transition-state theory on r²SCAN+rVV10 run on methyl-functionalized amorphous SiO2 (model of SiOCH) with 2.8 Si-CH3/nm² and 1.4 OH/nm², reaction O-H* + PH2(tBu) → O-PH(tBu)* + H2 (PH2(tBu) = (tert-butyl)phosphine), lateral cell area 1.45 nm², under 10 Pa of gas (remark: this method missed its lab check on sticking probabilities; one patch of a glass that a learned potential made; the slab may have a lower form; with estimated vibrations) finished: Arrhenius activation energy of the reaction from the adsorbed state at 250 °C = 2.81 eV, log10 of the prefactor of the reaction from the adsorbed state in s⁻¹ at 250 °C = 11.2, log k (base 10, k in s⁻¹) for the surface reaction from the adsorbed state at 250 °C = -15.9, log10 of the reverse rate constant in s⁻¹ at 250 °C = -10.2, log10 of the reaction probability per impingement at T = 250 °C = -27.3